First-principles data

DFT-r2SCAN predicts that ordered Ba0.5Sr0.5AgO2 (No. 139) has a second-order elastic constant C11 of 240 GPa, a second-order elastic constant C12 of 104 GPa, a second-order elastic constant C13 of 36.4 GPa, a second-order elastic constant C33 of 131 GPa, a second-order elastic constant C44 of 32.1 GPa and a second-order elastic constant C66 of 73.3 GPa. DFT-HSE06 gives KInPu2Cl8 (P2/m) a calculated band-gap energy of 2.3 eV. DFT-r2SCAN predicts that UBN (Cmcm) has a U 6d contribution to N(E_F) in states per eV per U atom of 0.082, a U 5f contribution to N(E_F) in states per eV per U atom of 0.72, a B 2p contribution to N(E_F) in states per eV per B atom of 0.020 and a N 2p contribution to N(E_F) in states per eV per N atom of 0.012. DFT-r2SCAN gives ordered Zr0.5Ti1.5CSb (No. 156) a Zr 4d contribution to N(E_F) in states per eV per Zr atom of 0.59, a Ti 3d contribution to N(E_F) in states per eV per Ti atom of 1.02, a C 2p contribution to N(E_F) in states per eV per C atom of 0.082, a Sb 5s contribution to N(E_F) in states per eV per Sb atom of 0.024 and a Sb 5p contribution to N(E_F) in states per eV per Sb atom of 0.55. DFT-r2SCAN gives Gd2Ni12As7 (P-6) a calculated band-gap energy of 0.0 eV. DFT-r2SCAN gives LaCuAuGa2 (No. 44) an imaginary part of the dielectric constant due to interband transitions at 3 eV of 8.8 and an imaginary part of the dielectric constant due to interband transitions at 5 eV of 7.1. r²SCAN+rVV10 gives K6ZnBi5 (Pmmn) an average Bader charge of K of 0.75 e, an average Bader charge of Zn of -0.02 e and an average Bader charge of Bi of -0.89 e. r²SCAN+rVV10 predicts that Sr3Ce2UP6 (No. 12) has an E_f of -1.5 eV atom⁻¹.